When TiSe2 [P-3m1] is calculated with r²SCAN+rVV10, the exfoliation energy is 21.6 meV/Å², the exfoliation energy is 78 meV/atom, the layer states at Fermi level is 0.21 per eV per atom, the layer band overlap is 0.23 eV and the layer work function is 5.46 eV.

When the platinum tin sulfide PtSnS₄ [P2/m] is calculated with r²SCAN+rVV10, the exfoliation energy is 19.0 meV/Å², the exfoliation energy is 71 meV/atom and the exfoliation energy from a better stacking is 20.0 meV/Å².